compound; symmetry; case; theory; result
F6Mg2Ni; P4_2/mnm; -; DFT (r2SCAN); formation energy -3.31 eV per atom
Ba2(SO4)2·H2O; P31; -; HSEsol; theoretical band gap 7.48 eV
GaGe3Ir3Pt; Pm; -; DFT (r2SCAN); "density 13.86 g/cm³; cohesive energy 5.59 eV/atom; states at Fermi level 0.438 per eV per atom"
Ge3S4Tl2; P-3m1; -; r2SCAN+rVV10; "density 6.17 g/cm³; energy above competing phases 162 meV/atom; cohesive energy 3.49 eV/atom; states at Fermi level 0.02 per eV per atom"
Ca2BeGeSiO7; P21; -; r2SCAN+rVV10; theoretical band gap 5.00 eV
DyLiTe2; R-3m; H_i; the study of a defect (r2SCAN+rVV10, against HSE06's band edges); "defect's formation energy in mid-gap, under the growth that favours it 1.73 eV; formation energy of interstitial H⁺ at the valence-band top 1.20 eV"
Al9Mn3Y2; Cmcm; -; DFT (r2SCAN); theoretical band gap 0.00 eV
As7Co4NaZr6; P3m1; -; DFT (r2SCAN); net magnetic moment 0.00 μB per atom
Mo2NiO7; P2/c; -; r2SCAN+U+rVV10; "largest atomic moment 1.68 μB; magnetisation 0.00 T; lead of parallel spins over the best other order -8 meV per magnetic atom"
AgO2; Pa-3; -; DFT (r2SCAN); "shear modulus 52 GPa; Young's modulus 143 GPa"
Be2CaIr2; I4/mmm; (001)-oriented surface; DFT (r2SCAN); work function 2.63 eV
BC16Ga15V48; Amm2; treated as non-magnetic; DFT (r2SCAN); volume 11.9 Å³ per atom
CaCoGa5; P4/mmm; -; DFT (r2SCAN); formation energy -0.30 eV per atom
delafossite AgAlO2; R-3m; -; r2SCAN+rVV10; "shear modulus 63 GPa; Young's modulus 168 GPa"
Ca5Mo6O30Zn7; P-1; -; derived from HSE06, and from the study of self-trapping (r2SCAN, with the carrier's self-interaction removed), with any spin-orbit correction; theoretical band gap, with any spin-orbit shift, less the depth of the self-trapped electron's level 1.80 eV
Ba2HfSe4; P4_2/ncm; -; the study of doping limits (r2SCAN, against HSE06's band edges); "p-type doping limit above the valence-band top 0.32 eV; n-type doping limit below the conduction-band bottom -1.14 eV"